Simulation summary

Formula  Space group  Method  Result  experiment
AlScY2N4  R3m  PBE  lattice parameter a 3.281 Å; c 31.81 Å; ρ_calc 5.136 g/cc; nearest-neighbor distance averaged over all atoms 2.290 Å; smallest interatomic separation 2.194 Å  -
WGe2  I4/mmm  PBEsol  lattice parameter a 3.306 Å; c 8.197 Å  a = 3.32, c = 8.192 Å (MoSi2 type, Ge-rich limit of homogeneity range, quenched from 77 kbar synthesis, X-ray powder diffraction)